Computed values

## fcc-Rh bicrystal with interstitial C at the asymmetric Σ27 (1 -4 1)/(-11 -4 5) interface, 35.4° misorientation, ML-potential energy ranking 1 of 129 (1 = lowest energy), solute loading 1.09 atoms per nm²
r2SCAN results
remark: not checked against measurements
segregation energy from its most stable site in bulk Rh (negative if bound): -1.20 eV